According to RPBE, Ti_5 cluster adsorbed on Pt(111) (lowest-energy isomer identified, without surface reaction) (remark: the same calculation in r2SCAN+rVV10 missed its lab check; a larger cell may hold a lower, longer shape) has a cluster binding energy per atom vs. separated adatoms on the surface (positive = bound) of -0.83 eV, a formation energy per atom relative to the bulk metal of -0.68 eV and a mean adsorption energy per atom relative to free atoms (positive = exothermic) of 5.49 eV.
According to DD-r2SCAN, Bi on Si's site next to C on Si's site in diamond cubic Si (Fd-3m) (net spin 0 μB at charge +1 and 1 μB at charge 0) (remark: such values missed their lab check) has a vertical emission energy for radiative capture of an electron by the defect in charge state +1 of 0.27 eV, a vertical optical transition energy for electron ionization at q = 0 of 0.79 eV, a vertical emission energy for radiative hole capture at charge state 0 of 0.35 eV and a vertical optical transition energy for hole ionization at q = +1 of 0.88 eV.
According to DFT-HSE06, Ge on Al's site next to Hf on Al's site in α-Al2O3 (R-3c) (charge +1, spin 1/2, about C3 symmetry, nucleus: O with 1 Ge at 1.83 Å and 3 Al at 1.88 to 2.05 Å, 1.83 Å from the atom with the most spin, mean of 3 alike) (remark: this charge is never the stable one) has a smallest-magnitude principal value of the ¹⁷O hyperfine tensor of -54.6 MHz, a principal component of A(¹⁷O) with the second-largest magnitude of -54.8 MHz, a principal component of A(¹⁷O) with the largest absolute value of -87.7 MHz and a core-polarization contribution to the ¹⁷O isotropic hyperfine coupling constant of 7.79 MHz.
According to DFT-HSE06, La on Hf's site next to Ti on Hf's site in HfSiO4 (I41/amd) (in its lowest form at each charge) (remark: the supercell may bias an open shell's anisotropy; not checked against measurements) has a (0/-1) charge transition level above the VBM at -1.5% hydrostatic volume change of 0.927 eV, a (0/-1) charge transition level above the VBM at +1.5% hydrostatic volume change of 0.931 eV, an ε(0/-1) − E_VBM at -2% biaxial (001) strain of 0.973 eV, an ε(0/-1) − E_VBM at +2% biaxial (001) strain of 0.902 eV, a defect level E(0/-1) − Ev in the most stable orientation, uniaxially stressed along [100] to -1% strain of 0.961 eV and a defect level E(0/-1) − Ev in the most stable orientation, uniaxially stressed along [100] to +1% strain of 0.946 eV.
At the DFT-PBEsol level, interstitial Zr in cubic BAs (F-43m) (in the lowest form on its migration path) (remark: not checked against measurements) shows a lowest eigenvalue of the elastic dipole tensor in charge state 0 (positive for lattice expansion) of 13.4 eV, a middle principal value of the elastic dipole tensor Pij at q = 0 (positive = expands the crystal) of 13.4 eV and a maximum eigenvalue of the elastic dipole tensor Pij for q = 0 (positive = expansive) of 45.8 eV.
According to DFT-HSE06, Rh in an interstitial position (Rhᵢ) in β-Si₃N₄ (charge +2, spin 1/2, about Ci symmetry, nucleus: Si with 4 N at 1.70 to 1.78 Å, 2.84 Å from the atom with the most spin, mean of 2 alike) has a net spin within the atom's Voronoi cell of -0.001 electrons and a l = 1 component of the spin population in the atom's PAW sphere of -0.001 electrons.
At the r2SCAN+rVV10 on rescaled PBEsol geometries level, adsorbed atomic C on the (100) surface of TiN (Fm3̄m, No. 225) (vicinal (501), unreconstructed, [010] step direction, terrace width 10.5 Å, C in the middle of the terrace (1 N + 1 Ti of the terrace), 8.4 Å of step per C) (remark: not checked against measurements; a single point with large forces left, so relaxing it would change the energy; the surface rearranges with the guest at the step, so a lower structure may exist) shows a ΔE vs. lowest-energy terrace site of 0.01 eV.
According to DFT-HSE06, interstitial H near the interface of Al2O3 on In-terminated InP(001) (9.1 Å into the InP from interface 1, the upper cation-terminated (001) face of InP against Al2O3, bonded to 1 P at charge +1, bonded to 1 In at charge -1) (remark: one site in one model; one charge is only metastable; this method missed its lab check; includes rebonding) has a vertical CTL from q = 0 to q = +1 with respect to the InP VBM of 0.82 eV, a relaxation energy after the vertical transition from charge 0 to +1 of 0.74 eV and a mass-weighted displacement ΔQ between charge states +1 and 0 of 9.4 amu^½ Å.
At the r2SCAN+rVV10//rev-vdW-DF2 level, *H₂O → *OH + *H on N(CH₃)₂*-precovered Mo(110), 4.5 N(CH₃)₂* nm⁻² (1.12 nm² of surface per periodic cell) (remark: the same calculation in rev-vdW-DF2 missed its lab check on clean surfaces' barriers; the layer rearranges into a higher form than its reference, and a lower one may exist; any barrier to entering the layer is left out) shows an apparent activation barrier, referenced to the gas-phase reactant of 0.07 eV.
According to PBEsol on r2SCAN geometries, Be diffusing by the vacancy mechanism in Ta₂C (P3̄m1, No. 164) (at a Ta lattice site with a paired Ta vacancy, rich limits bounded by the pure elements or by spontaneously forming vacancies, no competing compounds included) (remark: the same calculation in r2SCAN missed its lab check; diffusion in real samples may be far faster) has an Ea for diffusion, equilibrium cv, Ta-rich of 8.03 eV and an Ea for diffusion, equilibrium cv, C-rich of 7.03 eV.
At the rev-vdW-DF2 level, adsorbed layer of Ni atoms on Al-terminated Ni₂Al₃(101̄1) (1.21 nm² of surface per periodic cell) (remark: not checked against measurements) shows a mean formation energy per adsorbate under Ni-rich conditions (μ_Ni of the bulk solid) at 20.7 nm⁻² of -0.03 eV.
According to LAK on r2SCAN geometries, a Ga atom (neighbours O at 1.83, 1.85, 1.87 and 1.97 Å; nearest metal In at 3.00 Å; 5.9 Å from the defect) at an O vacancy holding one H (charge 0; as H on metal; the missing O was bonded to 4 Zn; nearest metals Zn at 1.8 Å, Zn at 2.2 Å, Zn at 2.8 Å, Zn at 2.9 Å and In at 3.4 Å) in In-Ga-Zn oxide (amorphous, 1:3:6 metal atomic ratio) (remark: a learned potential made the glass; it may ionize in a larger cell; this form is never the stable one in HSE06) has a spin-up minus spin-down s-electron count in the atomic PAW sphere of 0.004 electrons, a p contribution to the atom's net spin in its projector augmented-wave (PAW) sphere of 0.003 electrons and a d-orbital spin population in the atom's PAW sphere of 0.001 electrons.
At the LDA on rescaled PBEsol geometries level, a kink in the A step (close-packed, with a square microfacet) on the (111) surface of Ir (Fm3̄m, No. 225) (from the unreconstructed (15 13 23) vicinal surface, kink spacing 12.2 Å, terrace width 8.9 Å) (remark: the same calculation in r2SCAN+rVV10 missed its lab check; not converged with the slab's thickness or the k-mesh) shows an energy cost of forming a single kink of 299 meV, an estimated mean kink–kink distance for noninteracting thermal kinks at T = 25 °C of 16000 nm, an estimated mean kink–kink distance for noninteracting thermal kinks at T = 200 °C of 210 nm and an estimated mean kink–kink distance for noninteracting thermal kinks at T = 400 °C of 24 nm.
At the HSE06 on r2SCAN geometries level, BAs (F-43m) with Sn on 6.25% of the B sites (2.3×10²¹ cm⁻³) (periodic array of neutral dopants, at the undoped r2SCAN lattice, no spin-orbit coupling) (remark: not checked against measurements; the Fermi level is uncertain) shows a Fermi energy EF above the conduction-band minimum (CBM) of 0.451 eV.
According to transition-state theory with Eckart tunneling on CCSD(T)//ωB97X-D3(BJ), the protolytic elimination of HCl from SiHCl₃ + (CH₃)₃CNH₂ to form SiHCl₂NHC(CH₃)₃ in the gas phase (remark: the same calculation in ωB97M-V missed its lab check on rates) has a base-10 logarithm of the limiting high-pressure rate constant k∞ in cm³ molecule⁻¹ s⁻¹ at 100 °C of -20.6, a base-10 logarithm of the limiting high-pressure rate constant k∞ in cm³ molecule⁻¹ s⁻¹ at 200 °C of -19.6, a base-10 logarithm of the limiting high-pressure rate constant k∞ in cm³ molecule⁻¹ s⁻¹ at 300 °C of -18.9 and a base-10 logarithm of the limiting high-pressure rate constant k∞ in cm³ molecule⁻¹ s⁻¹ at 400 °C of -18.4.
At the optB88-vdW//rev-vdW-DF2 level, CCHC on the (111) surface of rhodium precovered with 6.0 nitrogen atoms per nm² (1.01 nm² of surface per periodic cell) (remark: the same calculation in rev-vdW-DF2 missed its lab check on clean surfaces; the layer has a lower arrangement that the search missed) shows an E_f (vs. CH₄(g), H₂(g)) of 4.89 eV and an E_ads − E_ads(clean surface), positive if weaker of 0.89 eV.
According to r2SCAN + one-dimensional multiphonon theory with HSE06 coupling, a vacancy of Zn in ZnTe (F-43m) (net spin 1 μB at charge -1 and 0 μB at charge -2) (remark: depends on the cell's size; from an extrapolated curve; other routes probably dominate; such values missed their lab check badly, and real capture can be far faster) has a direct multiphonon-emission cross section for valence-band hole capture at 300 K, q = -2 of 3.8e-17 cm².
At the ωB97M-V/SMD//B3LYP-D4 with no outer waters level, aqueous [Ta(C6H4O2)2(OH)2]⁻ (distorted octahedral, singlet, ligand bound by 4 phenolic O; ligand, in any protonation state: catecholate) shows a highest occupied molecular orbital (HOMO) energy of -7.738 eV, a lowest unoccupied MO energy (orbital may be spatially diffuse) of 0.827 eV, an implicit solvation energy of -222.7 kJ mol⁻¹ and a dipole moment in the center-of-mass frame of 0.69 D.
At the ωB97M-V/SMD//B3LYP-D4 level, HBr-induced Ti–N bond rupture in the oxidized titanium nitride surface model Ti(OH)₃-NHTi(OH)₃ under aqueous conditions (via initial addition of the incoming ligand to the metal, 1 M etchant as a preformed complex, 3 added explicit waters) (remark: this method missed its lab check; includes the metal's uptake of water; the metal may hold too few waters; forms with a further bridge, which can be much lower, were left out) shows an electronic energy of the entrance-channel complex relative to the separated-reactant asymptote of -139.2 kJ mol⁻¹, an electronic energy of TS1 (Ti–Br bond formation) relative to the isolated reactants of -112.0 kJ mol⁻¹, an electronic energy, with respect to the isolated reactants, of the intermediate with the bond unbroken and a new group other than H2O bound to the metal centre of -128.9 kJ mol⁻¹ and an electronic energy of the post-reaction complex with respect to the separated reactants of -175.3 kJ mol⁻¹.
According to LAK on r2SCAN geometries, InAs (F-43m) with Ti on 3.12% of the In sites (5.6×10²⁰ cm⁻³) (periodic array of neutral dopants, at the undoped r2SCAN+rVV10 lattice, site symmetry -42m, no spin-orbit coupling) (remark: not checked against measurements; another form is close in energy, and other methods may prefer it) has a computed average majority-spin Ti d-level energy in the gap above the valence-band edge of 0.49 eV, a computed bottom edge of the Ti d level (majority spin) in the gap relative to the VBM of 0.47 eV, a computed upper edge of the majority-spin Ti d in-gap level relative to the VBM of 0.54 eV, an occupation of the Ti d level in the gap, majority spin of 100 % and a share on Ti of the majority-spin Ti d level in the gap of 77 %.
According to HSE06 on r2SCAN geometries, an In atom (bonded to 5 O; 3.50 Å from the defect) at an O vacancy (charge +2; the missing O was bonded to 2 In, 1 Ga and 1 Zn; nearest metals In at 2.0 Å, Ga at 2.1 Å, In at 2.6 Å, Zn at 2.8 Å and Zn at 3.2 Å) in amorphous In-Ga-Zn oxide (In:Ga:Zn = 3:1:2) (remark: such values missed their lab check, which had only other elements; a learned potential made the glass; includes a lasting rearrangement of the glass; the sign means little, as η is near 1) has a C_Q (e²qQ/h) of ¹¹⁵In of -143 MHz.
At the r2SCAN ΔSCF level, a complex of substitutional S and substitutional Mg (S(C)–Mg(C)) in C (Fd3̄m, No. 227) (charge 0, atom: C with 3 C at 1.47 to 1.55 Å and 1 Mg at 1.80 Å, 1.8 Å from the defect) (remark: such values missed their lab check; one k-point can split like atoms by about 0.3 eV) shows a C 1s core-level shift (CLS) referenced to the ideal bulk crystal of -2.85 eV, an initial-state term of ΔEB(C 1s) (defective minus perfect crystal) of -2.66 eV and a ΔEB(C 1s) due to final-state effects (vs. the pristine host) of -0.19 eV.
According to HSE06 (relaxed in HSE06), O interstitial defect in amorphous InGaZnO₄, cooling rate = 270 K/ps (at a site where it rests at charge 0 as a peroxide ion, with O bonded to Zn at 2.01 Å, Zn at 2.05 Å, In at 2.34 Å, and O bonded to Zn at 2.06 Å, Ga at 2.14 Å) (remark: a learned potential made the glass; not checked against measurements, and a related check on crystals missed; one site in one model; includes a lasting rearrangement of the glass) has a (0/2-) CTL above the VBM of 1.43 eV.
According to DFT-r2SCAN, Ar trapped at a vacancy of Sc in ScAl (Pm3̄m, No. 221) (Ar coordinated by 8 Al and 6 Sc) (remark: not checked against measurements) has an interstitial Ar–vacancy binding energy without zero-point correction (positive = attractive) of 3.74 eV and an interstitial Ar–vacancy binding energy including zero-point energy (positive = attractive) of 3.76 eV.
According to r2SCAN ΔSCF on r2SCAN+rVV10 geometries, a Cl atom (in ClF2; bonded to 2 F, and to O of the surface) of reacted ClF3 (split into ClF2 (on O and Zn) and F (on Zn)) on bare wurtzite ZnO(10-10) (coverage 0.75 per nm²) (remark: its lab check passed, but had no case like this; other products may be lower; less sure, as electrons probably drifted into a level that the hole pulls down; functionals disagree widely) has a Cl 2p3/2 core ionization energy (relative to the vacuum level of the surface with no adsorbate, calibrated using one experimental peak) of 208.52 eV.
According to r2SCAN+rVV10 on r2SCAN geometries, cleavage through a sheet of La on Cu sites in the (100) plane of Cu (Fm3̄m, No. 225) (Γ_La = 3.92 nm⁻² (1 per 4 primitive 2D cells), cell charge q = 0, cleaved between atomic planes spaced by 1.79 Å) (remark: not checked against measurements) has a change in the work of rigid separation from the pure host value, per lanthanum atom of -1.57 eV, an ideal cleavage strength (rigid separation, estimated at the opening where the r2SCAN stress peaks) of 17.6 GPa and a relative change in maximum cleavage stress with respect to the pristine crystal, estimated at the separation where the r²SCAN traction peaks of -30.2 %.
According to DFT-HSE06, a complex of Ti at the Hf position and Sc at the Hf position (Ti(Hf)–Sc(Hf)) in monoclinic HfO₂ (charge 0, spin 1/2, about C1 symmetry, nucleus: Ti with 7 O at 1.82 to 2.36 Å, part of the defect, 4.23 Å from the atom with the most spin) (remark: transition-metal guests' couplings missed their lab check; a lower, rearranged state exists) has an isotropic hyperfine parameter a for ⁴⁷Ti of -0.02 MHz and an A_dip(⁴⁷Ti) (A∥ = A_iso + 2A_dip) of -0.04 MHz.
At the G0W0@ωB97X-D3(BJ)//ωB97X-D3(BJ) level, gaseous Te(NH2)2 (name: diamidotellurium) (remark: not checked against measurements) shows a negative of the energy of occupied level 8 relative to vacuum, counted from the highest, degenerate levels grouped of 26.4 eV and a negative of the energy of occupied level 9 relative to vacuum, counted from the highest, degenerate levels grouped of 27.0 eV.
At the r2SCAN with a full core hole level, an O atom (neighbours Ga at 1.89 Å (which has 3 O), Ga at 1.89 Å (4 O), Zn at 1.95 Å (4 O); 3.06 Å from the defect) at an O vacancy (charge 0; the missing O was bonded to 3 Ga; nearest metals Ga at 1.3 Å, Ga at 1.8 Å, Ga at 2.9 Å, Zn at 3.4 Å and Ga at 3.5 Å) in amorphous gallium-zinc oxide (2:1 Ga:Zn) (broadening = 1 eV, energy calibrated to expt. ZnO peak) (remark: such values missed their lab check; a learned potential made the glass; includes a lasting rearrangement of the glass) shows an E_onset (O K-edge, σ = 0.25 Mb) of 532.61 eV, a center of gravity of the O K-edge absorption from 528 to 548 eV of 538.90 eV, a location of the 1st of 4 maxima in the O K-edge absorption cross-section of 534.2 eV, an O K-edge XAS peak position (peak 2 of 4) of 539.1 eV, an O K-edge absorption peak energy (3rd of 4 peaks) of 544.0 eV and an energy of the 4th of 4 peaks in the oxygen K-edge X-ray absorption spectrum of 546.4 eV.
According to DFT-HSE06, interstitial O atom in the vicinity of the a-ZrO₂/a-Al₂O₃ interface (charge-dependent bonding (+2: 2 Al + 1 O, -2: 3 Al), 2.6 Å within a-Al₂O₃ from interface 2) (remark: one site in one model; a metastable level; the defect moves or rebonds away from this site; not converged with the cell's size; its depth differs with its charge; this method missed its lab check; includes rebonding) has a vertical charge transition level above the VBM of amorphous ZrO₂ (charge -1 → -2) of 4.11 eV, a relaxation energy after the vertical transition from charge -1 to -2 of 2.35 eV and a mass-weighted displacement ΔQ between charge states -1 and -2 of 9.2 amu^½ Å.
According to CCSD(T)//ωB97X-D3(BJ), the gas-phase dissociation MgCpCl → MgCl + Cp (remark: not checked against measurements) has an energy required to break the bond at T = 0 K of 3.66 eV.
According to r2SCAN-D4//ωB97X-D3(BJ), the reactant complex of the gas-phase oxidative addition MoHCp(CO)2 + Si2H6 → MoH(SiH3)2Cp(CO)2 (singlet) (remark: not checked against measurements) has a H − H(separated reactants) at 298 K of -147.2 kJ mol⁻¹.